| Crystal | System | Functional | Remark | Isotropic part of the ⁴⁷Ti hyperfine tensor [MHz] | ⁴⁷Ti anisotropic hyperfine coupling b (A∥ = a + 2b) [MHz] |
|---|---|---|---|---|---|
| rutile titania | point defect Fe_Ti, charge -1, spin 5/2, about D2h symmetry, nucleus: Ti with 6 O at 1.92 to 2.00 Å, 2.96 Å from the atom with the most spin, mean of 2 alike | DD-PBE0 on HSE06 geometries | hardly checked against measurements for such a metal | -0.59 | -0.18 |